First-principles data

oxygen interstitial in low-density a-InGaZnO4 with a density of 5.53 g cm⁻³, at a site where it rests at charge 0 as a peroxide ion, with O bonded to Zn at 2.06 Å, Ga at 2.23 Å, In at 2.43 Å, and O bonded to Zn at 2.03 Å, In at 2.19 Å
functional: HSE06
remark: a learned potential made the glass; not checked against measurements, and a related check on crystals missed; the RPA puts such levels lower in energy; one site in one model
charge-state transition level (0/2-) under the CBM: 0.91 eV

(0001) surface of β-Si3N4 with 6.0 OH and 6.0 NH groups per square nanometre, reaction O-H* + Ru(tmm)(CO)3 → O-Ru(CO)3(tmm·H)* (Ru(tmm)(CO)3 = tricarbonyl(trimethylenemethane)ruthenium) at a full inhibitor layer of (dimethylamino)trimethylsilane (bound by SiMe3(NMe2) + H* → SiC3H9* + C2H7N; 2.0 per nm²), less one molecule per cell,, in-plane cell area 1.50 nm²
functional: rev-vdW-DF2//r2SCAN+rVV10
remark: not checked against measurements; the slab has a lower form
transition-state energy relative to the separated reactants: 0.77 eV
transition-state energy relative to the adsorbed state: 1.34 eV
transition-state destabilization by the inhibitor (positive if raised), inhibited minus uninhibited surface at their respective best sites: -0.09 eV
energy of the adsorbed products relative to the separated reactants: -0.42 eV